Computed values

Within r2SCAN+rVV10, tBuOH adsorbed on bare CoSi2(111), ending in a Si-Co-Si trilayer (adsorbed as the whole molecule, 0.91 per square nanometre) is found to have a q_ads (Bader, net) of -0.08 e and a Φ(with adsorbate) − Φ(without adsorbate) of -1.39 eV.

Within r2SCAN+rVV10, ZnEt2 adsorbed on hydroxylated bixbyite Y2O3(111), with 3.1 bridging OH per nm² (adsorbed as the whole molecule, 0.52 per square nanometre) is found to have a q_ads (Bader, net) of -0.15 e and an adsorption-induced vacuum level shift of 0.25 eV.

Within r2SCAN+rVV10, NF₃/H/Si₀.₅Ge₀.₅(100)-(2×1) with 1 ML H, i.e. one H per surface dimer atom (adsorbed as the whole molecule, 0.82 per square nanometre) (remark: one random arrangement of the alloy; at best metastable, as a reacted form is lower in r2SCAN+rVV10) is found to have a q_ads (Bader, net) of -0.04 e and an adsorption-induced vacuum level shift of -0.03 eV.

(1,3-cyclohexadiene)(methylcyclopentadienyl)iridium adsorbed on hydroxylated α-Al2O3(0001), with 15.3 bridging OH per nm² (adsorbed as the whole molecule, 0.73 per square nanometre) was studied in r2SCAN+rVV10, where its q_ads (Bader, net) equals 0.00 e and its adsorption-induced vacuum level shift equals 0.15 eV.

adsorption system of WCl₆ on hydroxylated ZrO₂(1̄11) (monoclinic phase), 4.5 bridging OH nm^-2 (adsorbed as the whole molecule, 0.75 per square nanometre) was studied in r2SCAN+rVV10 (remark: at best metastable, as a reacted form is lower in r2SCAN+rVV10; a bond of the surface opens), where its q_ads (Bader, net) equals -0.52 e and its adsorption-induced vacuum level shift equals 1.08 eV.

Within r2SCAN+rVV10, SiI₄ adsorption on Si(100)-2×1 with a single Cl on each atom of every dimer (adsorbed as the whole molecule, 0.85 per square nanometre) is found to have a q_ads (Bader, net) of 0.04 e and an adsorption-induced vacuum level shift of 0.03 eV.

Within rev-vdW-DF2, Co(CH₃N(CH₂)CH₂CH₂N(CH₃)CH₃)Cl₂* on Co/Si-terminated CoSi(100) is found to have a total net Bader charge summed over the adsorbate atoms of -1.34 e, a ΔΦ upon adsorption (1 adsorbate per 1.56 nm²) of -0.69 eV and an upper end of the adsorbate's harmonic vibrational spectrum of 3074 1/cm.

Within rev-vdW-DF2, cyclo[CH(SiI)CHCHCHCH]/δ-Ni₂Si(100), Ni-terminated (axes b < a < c) is found to have a total net Bader charge summed over the adsorbate atoms of -0.15 e, a ΔΦ upon adsorption (1 adsorbate per 1.05 nm²) of -0.55 eV and an upper end of the adsorbate's harmonic vibrational spectrum of 3064 1/cm.

TMGa adsorbed on the clean Al(111) surface (adsorbed as the whole molecule, 0.91 per square nanometre) was studied in r2SCAN+rVV10 (remark: at best metastable, as a reacted form is lower in r2SCAN+rVV10; some Bader basins are ill defined), where its q_ads (Bader, net) equals -0.32 e.

(2,4-dimethylpentadienyl)(ethylcyclopentadienyl)ruthenium adsorbed on bare Ru(0001) (adsorbed as the whole molecule, 0.99 per square nanometre) was studied in r2SCAN+rVV10 (remark: partly dissociated, with a bond stretched by over 18%), where its q_ads (Bader, net) equals -0.90 e and its Φ(with adsorbate) − Φ(without adsorbate) equals -1.88 eV.

Within rev-vdW-DF2, Mo(111) with adsorbed CH₂C(O)CHC(CH₂)O is found to have a total net Bader charge summed over the adsorbate atoms of -1.82 e, a ΔΦ upon adsorption (1 adsorbate per 1.2 nm²) of -0.04 eV and an upper end of the adsorbate's harmonic vibrational spectrum of 2991 1/cm.

atomic Al adsorbed on Al-terminated γ-TiAl(110) was studied in rev-vdW-DF2, where its total net Bader charge summed over the adsorbate atoms equals -0.16 e, its ΔΦ upon adsorption (1 adsorbate per 1.37 nm²) equals 0.09 eV and its upper end of the adsorbate's harmonic vibrational spectrum equals 195 1/cm.